Calculated properties

Formula; Symmetry; System; Theory; Remark; Ionization energy [eV]; measured
monoclinic Bi3 Ge2 Sb1 Te8; No. 6; two-dimensional (2D) nanosheet, thickness of 2 layers; HSE06@PBE; doubtful; 4.91; -
Al2 Ga1 In1 Se4; -; neutral missing Se atom (VSe) (next to 2 Al and 1 Ga) in a sheet, supercell size: 32 atoms; GGA-PBE; doubtful; 5.58; -
monoclinic Mo2 S1 Se2 Te1; No. 11; two-dimensional (2D) nanosheet, 1L; r²SCAN+D3(BJ); doubtful; 5.28; -
magnesium metatitanate; -; (0001) thin film, ca. 9 Å thick, outermost magnesium exchanged for germanium; GGA-PBE; -; 6.09; -
polar orthorhombic zirconium dioxide; -; (100) surface plane, 5.3 Å slab; LDA; -; 7.75; -
hawleyite (cadmium sulphide); -; (110) surface plane, 8.2 Å slab; HSE06; -; 6.61; CdS (phase not stated): ionisation energy = 6.7 eV (single crystal, (110) face, 1x1 surface)
rhombohedral Li2 Na2 Se1 Te1; No. 160; (112̄0) surface plane, 11.8 Å slab; HSE06@PBE; -; 5.10; -
rhombohedral cadmium hafnate; No. 161; (112̄0) surface plane, 8.3 Å slab; GGA-PBEsol; -; 6.32; -
CaMgO4; P21/c; (001) surface, 5.2 Å film; HSE06@PBE; -; 6.03; -
1T-SnSSe; -; two-dimensional (2D) nanosheet, thickness of 4 layers; revTPSS; doubtful; 5.62; -
rhombohedral lanthanum oxyfluoride; -; (112̄0) surface plane, 8.0 Å slab; GGA-PBE; -; 4.76; -
monoclinic Al1 As5 Ga4; No. 8; (010) surface plane, 8.0 Å slab; GGA-PBEsol; -; 5.03; -